We ran HSE06 hybrid DFT on InRbBr₂ (P4/mmm, no. 123) and found that its computed band gap is 2.30 eV.

We ran HSE06 hybrid DFT on Mn₂CaFr₃F₉ (P-3m1, no. 164) and found that its computed band gap is 5.94 eV.

When ScTb₂K₃S₆ (C2/m, no. 12) is calculated with r2SCAN+rVV10 (remark: 4f levels left out), the computed band gap is 2.40 eV.

When SiTe (silicon monotelluride) (Cm, no. 8) is calculated with HSE06 hybrid DFT, the computed band gap is 0.99 eV. Experiment gives SiTe (amorphous) an optical gap of 1.24 eV (mobility edge to mobility edge transition, pump-probe reflectivity).

We ran r2SCAN meta-GGA on IrTiHf (Imma, no. 74) and found that its computed band gap is 0.00 eV.

When CaCs₂GeI₆ (P4/mmm, no. 123) is calculated with HSE06 hybrid DFT, the computed band gap is 1.58 eV.

We ran HSE06 hybrid DFT on Co₃FeP₄O₁₆ (Pm, no. 6) and found that its computed band gap is 2.83 eV.

We ran r2SCAN meta-GGA on ZrY₄As₅ (I4/m, no. 87) and found that its computed band gap is 0.00 eV.

When C₁₈H₁₅N₅O (P-1, no. 2) is calculated with r2SCAN+rVV10, the computed band gap is 2.71 eV.

We ran HSE06 hybrid DFT on SnNiTl₂O₆ (C2, no. 5) and found that its computed band gap is 1.09 eV.

We ran r2SCAN+rVV10 on La₄SiBiN (Cmcm, no. 63) and found that its computed band gap is 0.00 eV.

When HfY₂Rb₂Se₆ (C2/m, no. 12) is calculated with HSE06 hybrid DFT, the computed band gap is 2.40 eV.